rev-vdW-DF2 run on hexagonal MoSSe (P-6m2) finished: min. optical phonon freq. at Γ (imag. as negative) = 24.94 cm-1
DFT (PBE) run on MgZnO2 (P3m1) finished: min. optical phonon freq. at Γ (imag. as negative) = 129.8 cm-1, mean high-frequency relative permittivity = 3.764, mean long-wavelength refractive index = 1.940
PET-MAD-S 1.6 (machine-learned potential) run on HfSTe, 2D sheet, +1% biaxial strain in its plane finished: min. optical phonon freq. at Γ (imag. as negative) = 95.20 cm-1
DFT (PBE) run on trigonal GaAl2N2As (P3m1) finished: min. optical phonon freq. at Γ (imag. as negative) = 83.49 cm-1
PET-OMat-S (machine-learned potential) run on InN (F-43m), +2% uniaxial strain along [111], other dimensions held finished: min. optical phonon freq. at Γ (imag. as negative) = 415.7 cm-1
SevenNet-0 (machine-learned potential) run on tetragonal ZrVNiSi2 (I-4m2) finished: min. optical phonon freq. at Γ (imag. as negative) = 126.7 cm-1
r2SCAN meta-GGA run on cubic cobalt monogermanide, at 20 GPa finished: min. optical phonon freq. at Γ (imag. as negative) = 166.5 cm-1
SevenNet-l3i5 (machine-learned potential) run on trigonal Mg2CdPAs (P3m1), +2.4% biaxial strain in the (0001) plane finished: min. optical phonon freq. at Γ (imag. as negative) = 58.01 cm-1
DFT (PBEsol) run on orthorhombic In3GaSb2P2 (Cmm2) finished: min. optical phonon freq. at Γ (imag. as negative) = 45.49 cm-1
DFT (PBEsol) run on CsPbCl2Br perovskite (P4/mmm), -1% uniaxial strain along [100] finished: min. optical phonon freq. at Γ (imag. as negative) = -43.07 cm-1
PET-OMat-S (machine-learned potential) run on trigonal TiSiC2 (P3m1), +1% biaxial strain in the (0001) plane finished: min. optical phonon freq. at Γ (imag. as negative) = 195.5 cm-1
DFT (PBEsol) run on MoSi2-type Au2Al (I4/mmm), at 8 GPa finished: min. optical phonon freq. at Γ (imag. as negative) = 105.3 cm-1
SevenNet-l3i5 (machine-learned potential) run on cubic Ta6FeNi (Pm-3) finished: min. optical phonon freq. at Γ (imag. as negative) = 85.19 cm-1
DFT (PBEsol) run on orthorhombic GeSi3 (Pmc21), +6.75% shear strain between [001] and [100] finished: min. optical phonon freq. at Γ (imag. as negative) = 68.69 cm-1
DFT (PBEsol) run on SiGe (I-4m2) finished: min. optical phonon freq. at Γ (imag. as negative) = 83.76 cm-1
DFT (PBEsol) run on tetragonal YSi2TaO8 (I-4m2), +1.5% shear strain between [001] and [110] finished: min. optical phonon freq. at Γ (imag. as negative) = 112.3 cm-1, mean high-frequency relative permittivity = 4.191, mean long-wavelength refractive index = 2.047